monoclinic Ag₃Sc₂AlO₆ (C2/m) was studied in r2SCAN meta-GGA, where its formation energy equals -2.40 eV per atom.

In-site Zn in rhombohedral InGaAl₂O₆ (R3m) (1 out of 4) was studied in r2SCAN meta-GGA, where its lattice constant a equals 3.139 Å, its lattice constant c equals 35.70 Å, its mean distance from the doped site to its 6 nearest neighbours equals 2.078 Å and its change in volume per atom equals -1.346 %.

Within r2SCAN meta-GGA, a (001) slab of monoclinic HfTi₄C₂N₃ (C2/m) (d_slab = 4.8 Å) is found to have a density of states within about 0.2 eV of the Fermi level of 0.337 states/eV per atom.

A neutral Cd vacancy defect (site 3 of 4) in triclinic MgCd₄S₃Se₂ (P1) (relative to the pure elements, supercell of 30 atoms) was studied in DFT (PBEsol) (remark: doubtful), where its formation energy equals 3.75 eV.

A neutral N vacancy defect (3-fold site) in orthorhombic HPN₂ (P2₁2₁2₁) (simulation box of 32 atoms) was studied in HSE06 hybrid DFT, where its mean outward shift of the defect site's first shell of neighbours equals -1.100 Å and its largest shift of a host atom equals 1.157 Å.

A neutral Na vacancy (9-fold site) in Na4CdAs2 (R-3m) (28-atom cell, from the pure elements) was studied in optPBE-vdW (remark: doubtful: it includes the strain energy of another functional's geometry), where its formation energy equals 1.58 eV.

Within HSE06+D3(BJ), a two-dimensional (2D) nanosheet of monoclinic WMoS₃Se (C2/m) (layer count 3) is found to have a calculated smallest direct gap of 1.958 eV and a hole mass (harmonic mean over directions) of 0.768 m_e.

tetragonal Sc₄Ru₈Ga₂AlIn (I4/mmm) was studied in PET-MAD-S 1.6 (machine-learned potential), where its shear modulus (Hill average) equals 65.23 GPa, its Young's modulus (Hill average) equals 172.1 GPa, its highest zone-centre vibration of the computed cell equals 293.4 cm⁻¹, its energy of mixing from Sc2Ru4GaAl and Sc2Ru4GaIn in the P4/mmm structure equals 1.052 meV/atom, its Poisson's ratio (Hill average) equals 0.319 and its longitudinal speed of sound in a polycrystal equals 5.318 km/s.